Simulation summary

Compound	Symmetry	Functional	Energy of formation [eV/atom]
TaPt₄Se₈Te₂	P3m1	optPBE-vdW	-0.38